Sc<sub>3</sub>HfAl<sub>2</sub>C<sub>2</sub> [P3m1, trigonal]
functional: SevenNet-l3i5 (machine-learned potential)
volume: 17.4 Å³/atom

Sb6S3Se2Te4 [Cm]
functional: r2SCAN+D3(BJ)
volume: 29.1 Å³/atom

AgZn<sub>2</sub>InSe<sub>4</sub> [I-42m, tetragonal]
functional: HSE06
volume: 25.6 Å³/atom

Fr<sub>2</sub>CsRbPt<sub>2</sub>H<sub>4</sub> [Amm2, orthorhombic]
functional: HISS
volume: 26.6 Å³/atom

MgCaO2 [R3m], at 4 GPa
functional: PET-OMAD-S (machine-learned potential)
volume: 14.0 Å³/atom

Hg<sub>2</sub>Mg<sub>2</sub>S<sub>3</sub>Se [Pmm2, orthorhombic]
functional: HSE06
volume: 25.1 Å³/atom

TiSn<sub>3</sub>Se<sub>8</sub> [P2/m, monoclinic]
functional: r2SCAN+D3(BJ)
volume: 25.3 Å³/atom

BaSrCdAs<sub>2</sub> [Cmc2<sub>1</sub>, orthorhombic]
functional: LDA
volume: 28.7 Å³/atom

LiCaCoH<sub>6</sub> [F-43m, cubic], -2% isotropic strain within the (110) plane
functional: r2SCAN
volume: 8.3 Å³/atom

Cd3Se2Te [P3m1]
functional: bond-order (force field)
volume: 29.6 Å³/atom

RbKNaSb [P6<sub>3</sub>mc, hexagonal]
functional: rSCAN
volume: 39.7 Å³/atom

TaV<sub>2</sub>MoO<sub>6</sub> [R3, rhombohedral]
functional: MS1
remark: doubtful
volume: 11.2 Å³/atom